Simulation summary

Within hybrid DFT (HSE06), substitutional Cl at the Se site in a freestanding 2H-WSe2 monolayer under a tensile biaxial strain of 4% (remark: depends on the cell's size; a lower bound, as the guest's own compounds aren't counted; not checked against measurements) is found to have a neutral dopant formation energy in W-rich conditions with Cl2(g) as the Cl reference of 0.42 eV and a neutral dopant formation energy in Se-rich conditions with Cl2(g) as the Cl reference of 1.32 eV.

freestanding monolayer 2H-MoS2 with CO at the S site was studied in rev-vdW-DF2 (remark: not checked against measurements), where its formation energy when neutral (from graphite, O2 gas and α-S) equals 1.11 eV.